According to SCAN, Cr6IrRh (Pm-3) (remark: doubtful: it includes the strain energy of another functional's geometry) has an E_f of -0.04 eV per atom.